monoclinic AgInS₂O₈ (C2/m); PBEsol; bulk modulus: 37 GPa
YRhIn (P-62m), (10-10) surface, 12.8 Å film; LDA (remark: doubtful: it includes the strain energy of another functional's geometry); surface energy: 1.57 J/m2
Sn2GeSi2 (C2/m), Ga substituting for Ge, 1 in 6; PBEsol; substitution energy: 0.07 eV
monoclinic Ge₇Si₄C (Cm), neutral germanium vacancy (VGe) (site 4 of 7), 36-atom host supercell; PBEsol; density of states within about 0.4 eV of the Fermi level: 0.171 states/eV per atom